r2SCAN on HSE06 geometries run on beta-Si3N4, Ti_Si-H_i, charge -2, spin 1/2, about Cs symmetry, nucleus: N with 2 Si at 1.69 Å and 1 Ti at 2.07 Å, 2.07 Å from the atom with the most spin finished: quadrupole coupling eQVzz/h of ¹⁴N = 1.35 MHz, net spin on the atom (in its Voronoi cell) = 0.021 electrons
r2SCAN on HSE06 geometries run on wurtzite GaN (P63mc, No. 186), Va_N defect, charge +2, spin 1/2, about C3v symmetry, nucleus: N with 4 Ga at 1.89 to 1.98 Å, 1.89 Å from the atom with the most spin, mean of 6 alike (remark: this charge is never the stable one) finished: quadrupole coupling eQVzz/h of ¹⁴N = 0.62 MHz, net spin on the atom (in its Voronoi cell) = 0.026 electrons